Simulation summary

When KCaUBr6 (P-31c) is calculated with r²SCAN+U, the electron effective mass in the ab plane is 6.1 m0.
We ran r²SCAN+rVV10 on Sn2SiS4 (P2_1/c) and found that its electron effective mass m* along a direction tilted 31° from the reciprocal axis a* is 0.44 m0, its electron effective mass along b is 1.3 m0 and its me* (31° from [001]) is 1.3 m0.
We ran r²SCAN+U on Tl3VF6 (R-3m) and found that its electron effective mass in the ab plane is 22 m0 and its electron mass parallel to the c-axis is 18 m0.
We ran r²SCAN on CuAuSe2S2 (P2_1/m) and found that its me* (4° from [001]) is 0.14 m0, its electron effective mass m* along a direction tilted 4° from the reciprocal axis a* is 0.67 m0 and its electron effective mass along b is 2.0 m0.
We ran r²SCAN+rVV10 on TlPdCl6 (C2/m) and found that its me* along [10−1] is 1.2 m0 and its me* along [101] is 7.1 m0.
We ran r²SCAN+rVV10 on KAgScCl5 (C2/c) and found that its electron effective mass at 4° from c* is 1.1 m0, its electron effective mass along b is 3.6 m0 and its electron effective mass along a direction 4° from [100] is 3.7 m0.
We ran r²SCAN on Li4ScOsO6 (C2) and found that its electron effective mass along a direction 4° from [100] is 3.5 m0, its electron effective mass along b is 11 m0 and its electron effective mass at 4° from c* is 13 m0.
We ran r²SCAN+U on Fe2P2O7·2H2O (P2_1/c) and found that its electron effective mass m* along a direction tilted 7° from the reciprocal axis a* is 47 m0.
When MgZrMo3O12 (Pna2_1) is calculated with r²SCAN, the electron mass parallel to the c-axis is 1.3 m0, the conduction-band effective mass along a is 2.8 m0 and the electron effective mass along b is 2.9 m0.
When Sm4N2S3 (C2/m) is calculated with r²SCAN, the electron effective mass along b is 0.46 m0, the electron effective mass along a direction 8° from [100] is 2.2 m0 and the electron effective mass at 8° from c* is 6.4 m0.
We ran r²SCAN+rVV10 on C7H7Cl2CuN7 (P-1) and found that its electron effective mass m* along a direction tilted 11° from the reciprocal axis a* is 29 m0 and its electron effective mass at 7° from [01−1] is 43 m0.
When Ca3USc2As6 (C2/m) is calculated with r²SCAN, the electron effective mass along b is 12 m0, the electron effective mass along a direction 3° from [100] is 16 m0 and the electron effective mass at 3° from c* is 21 m0.